Formula	Symmetry	Theory	Mean bond length between the Ag site and its 10 nearest neighbours [Å]
platinum silver nickel silicide Pt2AgNiSi4	Pm	DFT (r2SCAN)	2.693